Calculated properties

r2SCAN meta-GGA gives the strontium gallium nitride Sr3GaN3 (P6_3/m) a strongest infrared line of 379 cm-1, a strongest infrared line's intensity of 2531 km/mol, a total infrared intensity of 5767 km/mol and a highest polar longitudinal frequency of 615 cm-1.
r2SCAN meta-GGA gives monoclinic aluminum orthoniobate a strongest infrared line of 516 cm-1, a strongest infrared line's intensity of 1417 km/mol, a total infrared intensity of 6708 km/mol and a highest polar longitudinal frequency of 1036 cm-1.
r²SCAN+rVV10 and r²SCAN predicts that the barium gold tin selenide BaAu2SnSe4 (C222_1) has a strongest infrared line of 218 cm-1, a strongest infrared line's intensity of 281 km/mol, a total infrared intensity of 866 km/mol and a highest polar longitudinal frequency of 236 cm-1.
r2SCAN meta-GGA predicts that lutetium orthoniobate (P2/c) has a strongest infrared line of 660 cm-1, a strongest infrared line's intensity of 1415 km/mol, a total infrared intensity of 6410 km/mol and a highest polar longitudinal frequency of 842 cm-1.
r²SCAN+rVV10 and r²SCAN predicts that ScAsS3 (Pnma) has a strongest infrared line of 218 cm-1, a strongest infrared line's intensity of 601 km/mol, a total infrared intensity of 2667 km/mol and a highest polar longitudinal frequency of 389 cm-1.
r2SCAN meta-GGA gives Sn2B2O5 (P1) a strongest infrared line of 955 cm-1, a strongest infrared line's intensity of 963 km/mol, a total infrared intensity of 9289 km/mol and a highest polar longitudinal frequency of 1379 cm-1.
r²SCAN+rVV10 and r²SCAN gives Bi2SeS2 (R-3m) a strongest infrared line of 81 cm-1, a strongest infrared line's intensity of 2066 km/mol, a total infrared intensity of 3674 km/mol and a highest polar longitudinal frequency of 255 cm-1.
r²SCAN and HSE06 gives the platinum vanadium oxide PtVO4 (I4_1md) a strongest infrared line of 203 cm-1, a strongest infrared line's intensity of 1120 km/mol, a total infrared intensity of 7471 km/mol and a highest polar longitudinal frequency of 771 cm-1.
r2SCAN meta-GGA gives K2SnCl4·H2O (Pnma) a strongest infrared line of 3574 cm-1, a strongest infrared line's intensity of 892 km/mol, a total infrared intensity of 3307 km/mol and a highest polar longitudinal frequency of 3723 cm-1.
r²SCAN+U and HSE06 predicts that the iron zirconium fluoride FeZrF6 (Immm) has a strongest infrared line of 497 cm-1, a strongest infrared line's intensity of 804 km/mol, a total infrared intensity of 3065 km/mol and a highest polar longitudinal frequency of 650 cm-1.
r2SCAN meta-GGA predicts that SrMg2N2 (P-3m1) has a strongest infrared line of 428 cm-1, a strongest infrared line's intensity of 2564 km/mol, a total infrared intensity of 4388 km/mol and a highest polar longitudinal frequency of 604 cm-1.
r²SCAN+rVV10 and r²SCAN predicts that BaMg2BiSb (P3m1) has a strongest infrared line of 202 cm-1, a strongest infrared line's intensity of 722 km/mol, a total infrared intensity of 1239 km/mol and a highest polar longitudinal frequency of 256 cm-1.
r²SCAN+rVV10 and r²SCAN predicts that In2SeS2 (I4_1md) has a strongest infrared line of 244 cm-1, a strongest infrared line's intensity of 405 km/mol, a total infrared intensity of 1124 km/mol and a highest polar longitudinal frequency of 332 cm-1.
r2SCAN meta-GGA gives Rb2TiSi6O15 (Cc) a strongest infrared line of 970 cm-1, a strongest infrared line's intensity of 2668 km/mol, a total infrared intensity of 21616 km/mol and a highest polar longitudinal frequency of 1238 cm-1.
r²SCAN+rVV10 and r²SCAN predicts that SnGe2F8 (C2/m) has a strongest infrared line of 501 cm-1, a strongest infrared line's intensity of 686 km/mol, a total infrared intensity of 3663 km/mol and a highest polar longitudinal frequency of 622 cm-1.
r2SCAN meta-GGA gives SrLaON (R3m) a strongest infrared line of 167 cm-1, a strongest infrared line's intensity of 2810 km/mol, a total infrared intensity of 4772 km/mol and a highest polar longitudinal frequency of 508 cm-1.